Simulation summary

Calculations on gaseous GeHI (name: iodogermylene) with ωB97X-D3(BJ) yield a Ge–H separation of 1.587 Å, a Ge–I separation of 2.512 Å and a hydrogen–germanium–iodine angle of 93 °.